## AuVF6 (space group R-3), +1% uniaxial strain along [0001]
M05-2X results
calculated Eg (direct): 5.139 eV

## C4HN5 (space group P2_1/c), at 6 GPa
DD-r²SCANH results
calculated Eg (direct): 6.067 eV

## In3Al3As4P2 (space group Cm), at 1.5 GPa
GW (G0W0@r²SCAN) results
calculated Eg (direct): 1.845 eV

## SiSe2 (space group P-3m1), +2.25% biaxial strain in the (0001) plane, other dimensions held
M06-SX results
calculated Eg (direct): 2.015 eV
harmonic mean of the directional hole effective masses: 0.370 m_e